DFT-r2SCAN predicts that ScHfNb2C4 (space group R3m) has a permittivity at 633 nm (ε1) of 5.8 and a permittivity at 633 nm (ε2) of 16.
DFT-r2SCAN gives Sr5InAl8 (space group R-3m) a states at the Fermi level per eV per atom of its element (Sr 4d) of 0.50, a states at the Fermi level per eV per atom of its element (In 5s) of 0.042, a states at the Fermi level per eV per atom of its element (In 5p) of 0.31 and a states at the Fermi level per eV per atom of its element (Al 3p) of 0.40.
DFT-r2SCAN predicts that NaP5 (space group Pnma) has an electrons per atom (filled shells, P 3p) of 3.4 and a band centre from the valence band top (filled shells, P 3p) of -3.66 eV.
DFT-r2SCAN gives MgAuZn (space group P-62m) a calculated band gap with spin-orbit coupling of 0.00 eV.
DFT-HSE06 gives Nd(NO3)3·6H2O (space group P-1) (remark: 4f levels left out) a calculated least direct gap of 5.36 eV.
r2SCAN+rVV10 gives FrP7 (space group Pbcm) a nearest neighbours (P–P) of 2.13 Å and a nearest neighbours (Fr–P) of 3.65 Å.
r2SCAN+U predicts that Sr9Ni7O21 (space group R-3c) has a nearest neighbours (Ni–O) of 1.82 Å and a nearest neighbours (Sr–O) of 2.40 Å.
r2SCAN+rVV10 predicts that MgC2S2O6F6 (space group R-3) has an electrons per atom (filled shells, F 2p) of 5.3 and a band centre from the valence band top (filled shells, F 2p) of -4.65 eV.